Formula	Space group	Theory	Remark	Result
Ti2Ru3As2	R3m	r²SCAN	signs depend on the cell's orientation	piezoelectric strain coefficient (d15) 3.7 pC/N; piezoelectric strain coefficient (d22) 2.5 pC/N; piezoelectric strain coefficient (d31) -1.0 pC/N; piezoelectric strain coefficient (d33) 1.5 pC/N
Ba2V3O9	P21	PBEsol+U	signs depend on the cell's orientation	piezoelectric strain coefficient (d14) -4.0 pC/N; piezoelectric strain coefficient (d16) 3.0 pC/N; piezoelectric strain coefficient (d21) 16.4 pC/N; piezoelectric strain coefficient (d22) -10.1 pC/N; piezoelectric strain coefficient (d23) 0.7 pC/N; piezoelectric strain coefficient (d25) 0.4 pC/N
Ba5Ru2O10 (barium ruthenium oxide)	C222_1, orthorhombic	r2SCAN and HSE06	signs depend on the cell's orientation	piezoelectric strain coefficient (d14) -2.9 pC/N; piezoelectric strain coefficient (d25) 0.1 pC/N; piezoelectric strain coefficient (d36) -2.6 pC/N
ZnIn2Te2S2	P1, triclinic	r2SCAN+rVV10 and r2SCAN	signs depend on the cell's orientation	piezoelectric strain coefficient (d21) 1.5 pC/N; piezoelectric strain coefficient (d22) -1.1 pC/N; piezoelectric strain coefficient (d23) -0.4 pC/N; piezoelectric strain coefficient (d24) 2.1 pC/N; piezoelectric strain coefficient (d25) 6.7 pC/N; piezoelectric strain coefficient (d26) 1.1 pC/N
Y11Nb3O24 (yttrium niobium oxide)	P1, triclinic	r²SCAN	signs depend on the cell's orientation	piezoelectric strain coefficient (d21) -0.3 pC/N; piezoelectric strain coefficient (d22) 0.2 pC/N; piezoelectric strain coefficient (d23) 3.2 pC/N; piezoelectric strain coefficient (d24) 1.2 pC/N; piezoelectric strain coefficient (d25) -4.0 pC/N; piezoelectric strain coefficient (d26) -4.1 pC/N
La2NTeF	I-4m2, tetragonal	r²SCAN	signs depend on the cell's orientation	piezoelectric strain coefficient (d15) 34.1 pC/N; piezoelectric strain coefficient (d31) -1.3 pC/N
Na5WO4N	Cmc2_1, orthorhombic	r²SCAN	signs depend on the cell's orientation	piezoelectric strain coefficient (d15) 3.8 pC/N; piezoelectric strain coefficient (d24) -2.8 pC/N; piezoelectric strain coefficient (d31) 2.1 pC/N; piezoelectric strain coefficient (d32) 0.4 pC/N; piezoelectric strain coefficient (d33) -2.7 pC/N
orthorhombic FeAlO3	-	r2SCAN+U and HSE06	signs depend on the cell's orientation	piezoelectric strain coefficient (d15) -3.9 pC/N; piezoelectric strain coefficient (d24) -1.8 pC/N; piezoelectric strain coefficient (d31) 0.2 pC/N; piezoelectric strain coefficient (d32) 1.6 pC/N; piezoelectric strain coefficient (d33) -2.3 pC/N
Mn3SnO8 (manganese tin oxide)	P6_3mc, hexagonal	r2SCAN+U and HSE06	signs depend on the cell's orientation	piezoelectric strain coefficient (d15) 3.6 pC/N; piezoelectric strain coefficient (d31) 1.3 pC/N; piezoelectric strain coefficient (d33) -2.1 pC/N
MgCdSe2	Cm	r2SCAN+rVV10 and r2SCAN	signs depend on the cell's orientation	piezoelectric strain coefficient (d11) -2.6 pC/N; piezoelectric strain coefficient (d12) 4.4 pC/N; piezoelectric strain coefficient (d13) -1.5 pC/N; piezoelectric strain coefficient (d15) -13.3 pC/N; piezoelectric strain coefficient (d24) 5.3 pC/N; piezoelectric strain coefficient (d26) 11.3 pC/N
Bi3(Se2O5)(SeO3)3F	P2_1, monoclinic	r²SCAN	signs depend on the cell's orientation	piezoelectric strain coefficient (d14) -1.1 pC/N; piezoelectric strain coefficient (d16) 3.6 pC/N; piezoelectric strain coefficient (d21) 2.1 pC/N; piezoelectric strain coefficient (d22) 2.1 pC/N; piezoelectric strain coefficient (d23) -4.2 pC/N; piezoelectric strain coefficient (d25) 9.4 pC/N
CBTS	C2, monoclinic	r²SCAN	signs depend on the cell's orientation	piezoelectric strain coefficient (d34) 4.0 pC/N; piezoelectric strain coefficient (d36) 5.3 pC/N
Hg2CdS3 (mercury cadmium sulfide)	Cmc2_1, orthorhombic	r2SCAN+rVV10 and r2SCAN	signs depend on the cell's orientation	piezoelectric strain coefficient (d15) 27.0 pC/N; piezoelectric strain coefficient (d24) 26.3 pC/N; piezoelectric strain coefficient (d31) 8.6 pC/N; piezoelectric strain coefficient (d32) 9.1 pC/N; piezoelectric strain coefficient (d33) -16.4 pC/N
YScV2O8	I-4m2	r²SCAN	signs depend on the cell's orientation	piezoelectric strain coefficient (d15) -0.1 pC/N; piezoelectric strain coefficient (d31) -2.2 pC/N
BaAg2GeSe2S2	C2, monoclinic	r2SCAN+rVV10 and r2SCAN	signs depend on the cell's orientation	piezoelectric strain coefficient (d34) 1.2 pC/N; piezoelectric strain coefficient (d36) 12.8 pC/N
NaZn(CO3)(OH)	Pc, monoclinic	r²SCAN	signs depend on the cell's orientation	piezoelectric strain coefficient (d31) 0.2 pC/N; piezoelectric strain coefficient (d32) -9.3 pC/N; piezoelectric strain coefficient (d33) 8.8 pC/N; piezoelectric strain coefficient (d35) -13.3 pC/N
MnGa2TeSe3	P1, triclinic	r2SCAN+rVV10 and PBEsol+U	signs depend on the cell's orientation	piezoelectric strain coefficient (d31) 0.1 pC/N; piezoelectric strain coefficient (d32) -1.1 pC/N; piezoelectric strain coefficient (d33) 1.0 pC/N; piezoelectric strain coefficient (d34) -0.2 pC/N; piezoelectric strain coefficient (d35) 1.7 pC/N; piezoelectric strain coefficient (d36) -4.3 pC/N
BaCoRuO6	P312	r2SCAN+U and HSE06	signs depend on the cell's orientation	piezoelectric strain coefficient (d14) -6.7 pC/N; piezoelectric strain coefficient (d22) -3.7 pC/N
GaSe2 (gallium selenide)	P1, triclinic	r2SCAN+rVV10 and r2SCAN	signs depend on the cell's orientation	piezoelectric strain coefficient (d21) 2.9 pC/N; piezoelectric strain coefficient (d22) 22.2 pC/N; piezoelectric strain coefficient (d23) -3.1 pC/N; piezoelectric strain coefficient (d24) 0.3 pC/N; piezoelectric strain coefficient (d25) -0.5 pC/N; piezoelectric strain coefficient (d26) 25.1 pC/N
InSbTe3	R3m, rhombohedral	r2SCAN+rVV10 and r2SCAN	signs depend on the cell's orientation	piezoelectric strain coefficient (d15) 412 pC/N; piezoelectric strain coefficient (d22) 82.6 pC/N; piezoelectric strain coefficient (d31) -0.2 pC/N; piezoelectric strain coefficient (d33) 22.3 pC/N
Gd5Y11O24 (gadolinium yttrium oxide)	P1, triclinic	r2SCAN and HSE06	signs depend on the cell's orientation	piezoelectric strain coefficient (d21) 0.0 pC/N; piezoelectric strain coefficient (d22) -0.2 pC/N; piezoelectric strain coefficient (d23) 0.0 pC/N; piezoelectric strain coefficient (d24) 0.0 pC/N; piezoelectric strain coefficient (d25) 0.0 pC/N; piezoelectric strain coefficient (d26) 0.1 pC/N
AgAlTeSe	I2_12_12_1, orthorhombic	r2SCAN+rVV10 and r2SCAN	signs depend on the cell's orientation	piezoelectric strain coefficient (d14) 12.7 pC/N; piezoelectric strain coefficient (d25) 12.3 pC/N; piezoelectric strain coefficient (d36) 2.3 pC/N
RuSi4P4	P1	r²SCAN	signs depend on the cell's orientation	piezoelectric strain coefficient (d21) -0.2 pC/N; piezoelectric strain coefficient (d22) 0.5 pC/N; piezoelectric strain coefficient (d23) 0.5 pC/N; piezoelectric strain coefficient (d24) 0.2 pC/N; piezoelectric strain coefficient (d25) 0.0 pC/N; piezoelectric strain coefficient (d26) 0.4 pC/N
GaAlO3 (gallium aluminum oxide)	R32, rhombohedral	r²SCAN	signs depend on the cell's orientation	piezoelectric strain coefficient (d11) -1.0 pC/N; piezoelectric strain coefficient (d14) 0.4 pC/N